DFT results

[r2SCAN with HSE06 band edges] rhombohedral yttrium oxyfluoride, C in an interstitial position (C(i)), Δμi = 0 for all elements, relative to the elemental phases (remark: a lower state may be missing; not checked against measurements): defect formation energy E^f for a mid-gap Fermi level = 5.71 eV, q minimizing the formation energy E_f(q) at EF = Eg/2 above the VBM = 1 e
[rev-vdW-DF2 with HSE06 band edges] cadmoselite (cadmium selenide), Co replacing Cd (CoCd), Δμi = 0 for all elements, relative to the elemental phases (remark: not checked against measurements): defect formation energy E^f for a mid-gap Fermi level = 1.44 eV, q minimizing the formation energy E_f(q) at EF = Eg/2 above the VBM = 0.00 e